Calculated properties

α-Al2O3, carbon-for-aluminum substitution, μ_tot(q = +2) = 1 μB, μ_tot(q = +1) = 0 μB / HSE06 (remark: such values missed their lab check) / effective vibrational energy ħΩ of the charge +2 state along the +2/+1 configuration coordinate 57 meV / lattice relaxation energy in charge state +1, starting from the relaxed structure of charge state +2 1.51 eV / electron–phonon coupling strength (Huang–Rhys factor) in charge state +1, from the geometry of charge state +2 21 / effective vibrational energy ħΩ of the charge +1 state along the +2/+1 configuration coordinate 63 meV / luminescence band width at 0 K for capture of an electron by the defect with charge +2 0.80 eV
tetragonal rutile SnO2, magnesium-for-tin substitution, μ_tot(q = -1) = 1 μB, μ_tot(q = -2) = 0 μB / r2SCAN (remark: such values missed their lab check) / effective vibrational energy ħΩ of the charge -1 state along the -1/-2 configuration coordinate 33 meV / lattice relaxation energy in charge state -2, starting from the relaxed structure of charge state -1 0.41 eV / electron–phonon coupling strength (Huang–Rhys factor) in charge state -2, from the geometry of charge state -1 6.8 / effective vibrational energy ħΩ of the charge -2 state along the -1/-2 configuration coordinate 40 meV / luminescence band width at 0 K for capture of an electron by the defect with charge -1 0.39 eV
wurtzite GaN [P63mc], Mg on Ga's site next to Zn on Ga's site, net spin 2 μB at charge 0 and 1 μB at charge -1 / HISS (remark: such values missed their lab check) / effective vibrational energy ħΩ of the charge 0 state along the 0/-1 configuration coordinate 28 meV / lattice relaxation energy in charge state -1, starting from the relaxed structure of charge state 0 0.85 eV / electron–phonon coupling strength (Huang–Rhys factor) in charge state -1, from the geometry of charge state 0 19 / effective vibrational energy ħΩ of the charge -1 state along the 0/-1 configuration coordinate 40 meV / luminescence band width at 0 K for capture of an electron by the defect with charge 0 0.48 eV